DFT results

monoclinic N3H20Si4Cl3 (P2); the Bethe-Salpeter equation (on r²SCAN's bands); total oscillator strength of the first bright exciton: 4.40 per nm³; height of the lowest singlet exciton above the lowest triplet: 236.8 meV; best-polarised oscillator strength of the first bright exciton: 13.2 per nm³; binding energy of the lowest singlet exciton by the Bethe-Salpeter equation: 0.791 eV; height of the first bright exciton above the lowest singlet: 64 meV; separation of the lowest singlet from the first that isn't dark: 0.000 meV
monoclinic cesium uranium oxide Cs2U2O7 (C2/m); DFT (r2SCAN); magnetic moment: 0.0 μB per atom
hexagonal RhThGeH (P-6m2); DFT (r2SCAN); formation energy: -0.9 eV per atom
tetragonal ThAsH (P4/nmm); DFT (PBE); formation energy: -1.0 eV per atom
SbPSe3 (P3), gap: HSE06, wavelength: 589, thickness: 50; r²SCAN with independent particles and HSE06's gap, at long wavelengths; long-wave refractive index by independent particles: 3.53; long-wave birefringence by independent particles: 0.237
orthorhombic intermetallic LiMgPd (Pnma), wavelength: 633, thickness: 10; DFT (PBE); least plasma energy over polarisations: 5.31 eV; reflectance at 633 nm: 78 %; plasmonic quality −ε1/ε2 at 633 nm: 1.88; lightness L*: 85; redness a*: 5; yellowness b*: 9
tetragonal lithium barium vanadium oxide LiBaVO4 (I-4); DFT (r2SCAN); largest coupling of a longitudinal thickness vibration: 1.9 %; largest longitudinal piezoelectric strain coefficient: 9.1 pC/N; largest longitudinal piezoelectric stress coefficient: 0.36 C/m²; largest transverse coefficient e31,f of a clamped film: 0.50 C/m²; largest longitudinal piezoelectric voltage coefficient: 112.1 mV m/N; largest harvesting figure e31,f²/ε: 3.2 GPa
monoclinic Y2C2BrF (C2/m); r²SCAN+rVV10, from the Fermi surface; mean plasma frequency: 4.03 eV